First-principles data

Within r2SCAN meta-GGA, Co4NbV3 (I4/mmm) is found to have a density of electronic states g(E) within roughly 0.2 eV on either side of the Fermi level of 1.102 states/eV per atom. Within HSE06 hybrid DFT, Ba3Zn3SbAs2H3 (R3) is found to have a mean atomic volume of 22 Å³ per atom. Within HSE12s+SOC, MgTa2O6 (C2/m) (remark: doubtful) is found to have a reciprocal of the direction-averaged inverse hole effective mass of 2.335 mₑ. Within SCAN, TaNbMoRh (P4mm) is found to have a calculated band gap Eg of 0.0 eV. Within rev-vdW-DF2, ZrAl2Ge (I4/mmm) is found to have a formation energy of -0.5 eV per atom. Within r2SCAN meta-GGA, MoSbF6 (R-3) is found to have a crystallographic density Dx of 4.363 g/cc and a mean nearest-neighbor separation of 2.076 Å. Sr2Ir3Au (R-3m) was studied in DFT-LDA, where its density of electronic states g(E) within roughly 0.2 eV on either side of the Fermi level equals 0.934 states/eV per atom. zinc-blende CdS (F-43m) ((110)-plane biaxial strain: +0.5%) was studied in r2SCAN meta-GGA, where its calculated band gap Eg equals 1.5 eV. Experimentally, unstrained CdS (sphalerite, F-43m) has a band gap of 2.42 eV (298 K). Within DFT (PBEsol), Rb2CaMgF6 (Fm-3m) is found to have a static εr of 8. Ga2Al2N3P (Cm) was studied in r2SCAN meta-GGA (remark: without LO-TO splitting), where its highest optical phonon frequency at Γ equals 676 cm^-1. Be2Zn3S4Se (I-4m2) was studied in DFT-LDA, where its calculated band gap Eg equals 2.6 eV. Within PET-MAD-S 1.6 (machine-learned potential), CsTlHfF6 (P312) is found to have a G_Hill of 5.71 GPa, an E_Hill of 15.26 GPa, an elastic modulus C11 of 38.36 GPa, an elastic modulus C12 of 28.90 GPa, an elastic modulus C13 of 11.84 GPa and an elastic modulus C33 of 10.04 GPa. ZrTa2C2 (Immm) was studied in SCAN+rVV10, where its mean atomic volume equals 14 Å³ per atom. Ag3Au3H4F2 (Cm) was studied in DFT (PBEsol), where its crystallographic density Dx equals 9.976 g/cc, its mean nearest-neighbor separation equals 1.806 Å, its a equals 5.708 Å, its cell length b equals 10.34 Å, its c lattice constant equals 5.693 Å and its conventional unit-cell parameter β equals 108.6 degrees. CuAl4GaO8 (R3m) was studied in DFT-LDA (remark: doubtful: it includes the strain energy of another functional's geometry), where its formation energy equals -2.7 eV per atom. Within HSE06 hybrid DFT, BaMg2N2 (P-3m1) is found to have a crystallographic density Dx of 4.555 g/cc, a mean nearest-neighbor separation of 2.334 Å, an a of 3.677 Å, a c lattice constant of 6.663 Å and an average Mg-site bond length (4 nearest neighbors) of 2.196 Å. CuSiSO2 (Pmc21) was studied in rVV10, where its mean atomic volume equals 15 Å³ per atom. Within DFT-LDA, anti-K2NiF4-type Ca4Sb2O is found to have a calculated minimum vertical band gap of 1.137 eV. Pt4Au (I4/m) was studied in HSE06 hybrid DFT (remark: doubtful: it relaxed to a cell whose proportions differ from the given one's by over 8%; without LO-TO splitting), where its highest optical phonon frequency at Γ equals 167 cm^-1. ordered Sn0.25Ge1.75Pb (P3m1) was studied in HSE06 hybrid DFT, where its formation energy equals 0.3 eV per atom. LaGa4 (I4/mmm) was studied in DFT (PBEsol), where its resistivity ρ at 300 K equals 24 μΩ·cm. SrCO3 (R3m) was studied in MS0, where its reciprocal of the direction-averaged inverse hole effective mass equals 1.960 mₑ. ScAgAl (Amm2) was studied in r2SCAN+SOC, where its mean atomic volume equals 19 Å³ per atom. RbIBr2 (R-3m) was studied in SevenNet-l3i5 (machine-learned potential), where its minimum optical phonon frequency ω_min at the Γ point (imaginary modes negative) equals 42.84 cm^-1.